First-principles data

r2SCAN+rVV10 with HSE06 band edges gives a Mg interstitial defect (Mg<sub>i</sub>) in 2H-WSe<sub>2</sub> in P6<sub>3</sub>/mmc, hexagonal (remark: a lower state may be missing; a charge may not be stable) a transition level ε(+2/+1) measured from the VBM of 1.20 eV and a transition level ε(+2/+1) measured down from the CBM of 0.31 eV.
r2SCAN ΔSCF on r2SCAN+rVV10 geometries predicts that a Hf atom (in C7H11HfN; bonded to N and 5 C, and to 2 O of the surface) of the adsorbed product of the step O-H* + O-Hf(C5H5)(NMe2)2* → (O)2Hf(C5H5)(NMe2)* + HNMe2 (earlier: HfCp(NMe2)3 binds at O-H and loses NMe2 as HNMe2) on amorphous SiO2 with 4.1 OH per nm² (coverage 0.69 per nm²) (remark: not checked against measurements; one small patch, and a learned potential made the glass; the surface is metastable, as it has a lower form; the product may have lower forms; less sure for a transition metal in a compound) has a Hf 4f7/2 CLS (reference: Hf coordinated to 3 N and 5 C in a free CpHf(NMe2)3 molecule) of 1.98 eV, an initial-state part of the Hf 4f7/2 shift (relative to Hf bonded to 3 N and 5 C in gaseous HfCp(NMe2)3) of 2.28 eV and a final-state (screening) part of the Hf 4f7/2 shift (relative to Hf bonded to 3 N and 5 C in gaseous HfCp(NMe2)3) of -0.30 eV.
DFT (LDA) gives TiO<sub>2</sub> with a rutile-type crystal structure (monodomain P42/mnm phase in a (001) film, in-plane lattice taken 50% of the way from unstrained to that of RuO<sub>2</sub>, ideal rutile axes a ≤ b, fixed cell at 0 K) (remark: the same calculation in r2SCAN+rVV10 missed its lab check; undoped rutile TiO2 comes out much too soft) a through-thickness large-signal dielectric constant κ for a ±1 MV/cm field swing of 218, an induced polarization along the film normal at E = 1 MV/cm of 19.24 μC/cm2 and an out-of-plane energy storage density at 1 MV/cm of 9.05 J/cm³.
r2SCAN+rVV10 predicts that an unsupported 4-cation-layer slab model of the rutile (P42/mnm) TiO<sub>2</sub> (110) surface ((2×1) surface cell of 38 Å², 2 NH<sub>3</sub> adsorbed per side) (remark: the same calculation in HSE06 missed its lab check; sensitive to the arrangement of H; the k-mesh can miss a band edge) has an IP (bulk VBM, average of both sides) of 4.51 eV.